r2SCAN+rVV10 gives Ni3P (110) (I-4)/Cu2SnS3 (010) (Cc) (remark: this method failed a lab check: work of separation) an ideal work of separation of 1.50 J m-2.
r2SCAN+rVV10 gives Pmn21 Ag3AsS4(010) on C2221 Y3TaO7(110) an ideal work of separation of 0.876 J m-2, a smallest cross-interface atomic separation of 2.25 Å and an interface dipole (ID) of 1.11 eV.